Simulation summary

| crystal | symmetry | system | functional | remark | result | observed |
|---|---|---|---|---|---|---|
| CoCu2Al | C2/m | (010) surface, 8.1 Å film | r2SCAN+rVV10 | doubtful: it includes the strain energy of another functional's geometry | γ_surf 2.25 J/m^2 | - |
| NdRh2Ge2(100) slab | I4/mmm, tetragonal | 4.1 Å slab | DFT (r2SCAN) | - | DOS within ~0.2 eV of E_F 0.925 states/eV per atom; spin polarization near E_F 53.18 %; highest spin magnetic moment among all atomic sites 3.089 μ_B | - |
| BaMnAs2O8 | C2/m, monoclinic | neutral interstitial H atom, 36-atom supercell, elemental reference states | hybrid DFT (HSE06) | not the ground state | E_f -1.09 eV | - |
| InSiS3 | - | sheet | DFT (r2SCAN) | - | valence band maximum below the vacuum level 6.59 eV | - |
| B1 InP | - | Sb at the P position, 1/16 substitution | DFT (r2SCAN) | - | a-axis lattice constant 5.534 Å; mean distance between the dopant and its 6 nearest neighbours 2.915 Å; ΔV_atom/V_atom 2.298 % | - |
| LaSbO4 | C2/c | (001) surface, 6.1 Å film | optB88-vdW | doubtful: it includes the strain energy of another functional's geometry | γ_surf 1.26 J/m^2 | - |
| TiCu3S4 | I-42m | neutral S-on-Ti antisite, 32-atom cell | hybrid DFT (HSE06) | - | DOS within ~0.4 eV of E_F 0.454 states/eV per atom | - |
| BaSiF6 | Fm-3m, cubic | - | hybrid DFT (HSE06) | - | formation energy from the elements -3.68 eV/atom | BaSiF6 (R-3m): formation enthalpy = -2952 kJ/mol, or -3.824 eV/atom |
| NbWV2O8 | Cm, monoclinic | N at the O position (site 4 of 8), 1/24 substitution | DFT (PBEsol) | - | DOS within ~0.4 eV of E_F 0.417 states/eV per atom; spin polarization near E_F 56.56 %; total spin magnetic moment of the cell 11.99 μ_B; highest spin magnetic moment among all atomic sites 1.480 μ_B | - |
| Cr6Rh5Pt(001) slab | Immm, orthorhombic | 16.7 Å slab | DFT (PBEsol) | doubtful | DOS within ~0.2 eV of E_F 1.240 states/eV per atom; spin polarization near E_F 5.53 % | - |
| FeCoPd2Mn2Ni2 | P2/m | - | hybrid DFT (HSE06) | doubtful: it includes the strain energy of another functional's geometry | formation energy from the elements 0.01 eV/atom | - |
| TiAl2 | Pmmn, orthorhombic | - | DFT (PBEsol) | - | DOS within ~0.4 eV of E_F 0.730 states/eV per atom | - |
| Sc3Zr3MnSb2 | P-62m, hexagonal | neutral antisite Mn on the Zr sublattice, 27-site supercell | r2SCAN+rVV10 | - | DOS within ~0.4 eV of E_F 0.746 states/eV per atom; spin polarization near E_F 25.83 %; total spin magnetic moment of the cell 8.693 μ_B; highest spin magnetic moment among all atomic sites 4.076 μ_B | - |
| CaSb7Te6 | R3m, rhombohedral | widely separated impurity pair | PET-MAD-S 1.6 (machine-learned potential) | - | energy of the pair relative to the two isolated defects 1.839 eV | - |
| Ag2NiGaF8(010) slab | Cmmm, orthorhombic | 7.4 Å slab | hybrid DFT (HSE06) | doubtful | calculated band gap 0.35 eV | - |
| W2Ru3Ir3 | P-6m2, hexagonal | - | rMS-RPBEl | - | DOS within ~0.4 eV of E_F 0.544 states/eV per atom | - |